Formula & Space group & System & Method & Density of states within about 0.2 eV of the Fermi level [states/eV per atom] & Mean Fermi velocity [10⁵ m/s] & Spin polarisation near the Fermi level [%] & Largest spin moment on one atom [μB] \\
\hline
TiFeNiAl & F$\bar{4}$3m, No. 216 & +3% biaxial strain in the (001) plane & LAK & 0.361 & 3.540 & 82.64 & 1.395 \\